Simulation summary

1. triclinic Fe4Ni3(02-1) surface in P-1: r²SCAN surface energy 2.30 J/m²
2. Ti7B10N2 in R-3m: r²SCAN density 4.71 g/cm³, energy above competing phases 45 meV/atom, cohesive energy 6.72 eV/atom, states at Fermi level 0.32 per eV per atom
3. Mg6Pd3Sn in C2/c: r²SCAN formation energy -0.51 eV per atom
4. DyTa7O19 in P-6c2: HSE06 (remark: 4f levels left out) calculated least direct gap 4.84 eV